First-principles data

Task: estimate the r2SCAN+rVV10 shifted to the HSE06 gap result for LaBiS₃ (P2₁/c).
Answer: calculated onset above band gap 0.22 eV, onset of direct absorption at 10 per μm 2.81 eV, direct absorption at 589 nm 0.00 per μm and efficiency of an ideal solar cell 0.5 μm thick by direct absorption 11.9 %